Simulation summary

PBEsol on HSE06 geometries gives the Bi_Si–v_Si center in Si (defect charge -1, total spin 1, approximate point group C3v) a total spin-up minus spin-down population of the Bi atoms of 0.03 electrons and a total spin-up minus spin-down population of the Si atoms of 1.97 electrons.
HSE gives the point defect Bi_Ga in monoclinic Ga₂O₃ (q = +1, S = 1/2, 6-fold coordinated Ga site with a mean O–Ga distance of 2.00 Å, approximate Cs symmetry) a total spin-up minus spin-down population of the Bi atoms of 0.21 electrons, a total spin-up minus spin-down population of the Ga atoms of 0.02 electrons and a total spin-up minus spin-down population of the O atoms of 0.76 electrons.
HSE predicts that the point defect Bi_Si in sinoite (Si₂N₂O) (charge state 0, total spin 1/2, approximate point group C1) has a total spin-up minus spin-down population of the Bi atoms of 0.22 electrons, a total spin-up minus spin-down population of the N atoms of 0.45 electrons, a total spin-up minus spin-down population of the O atoms of 0.31 electrons and a total spin-up minus spin-down population of the Si atoms of 0.02 electrons.